Computed values

A cadmium interstitial in Gd$_{2}$O$_{4}$Sr in No. 62 was studied in r²SCAN (remark: with the framework broken), where its Cd binding energy (one added atom) equals -5.48 eV.